DFT results

## O transfer from adsorbed cyclo[CH(O)CHCH2CH2CHCH] to the Rh(100) surface to form adsorbed chd, chd: 1,3-cyclohexadiene
harmonic transition-state theory on optB88-vdW//rev-vdW-DF2 results
remark: the same calculation in rev-vdW-DF2 missed its lab check on barriers
decadic logarithm of the forward rate coefficient in s⁻¹ at 200 °C: 5.0
decadic logarithm of the forward rate coefficient in s⁻¹ at 300 °C: 6.5
decadic logarithm of the forward rate coefficient in s⁻¹ at 400 °C: 7.5
lg(k_rev/s⁻¹) at 300 °C, site-normalised, unit coverages: -0.4

## N in-diffusion at the Si-terminated (021) surface of C49-TiSi2, axes a < c < b, 1.2 N atoms/nm², from its most stable site up to 2.37 Å deep to that 2.37 to 4.73 Å deep
rev-vdW-DF2 results
remark: not checked against measurements; the real surface would probably be partly covered by its own adatoms
ZPE-uncorrected overall barrier: 1.54 eV
zero-point energy correction to the barrier: -0.02 eV
prefactor of the rate constant at 300 °C: 7.6e+12 s⁻¹

## (CH3)2NNH2* dissociating to N(CH3)2* + NH2* on Mo(110) carrying 1.7 preadsorbed ethylbenzene per square nanometre, 1.75 nm² cell, PhEt: ethylbenzene
rev-vdW-DF2 results
remark: this method missed its lab check on clean surfaces' barriers; the search may have missed a lower arrangement of the layer; the clean surface's cell may differ in width
change in apparent activation energy relative to the clean surface, both measured from the gas phase: 0.54 eV

## Ga substituting for Nb in amorphous NbN, sample mean, one value per site
r2SCAN results
remark: not checked against measurements; a learned potential made the glass; some hops end in hardly any well; only 2 sites gave a value; sites were chosen for an easy hop of the host's atom
activation barrier for a jump into an adjacent vacant Nb site: 0.28 eV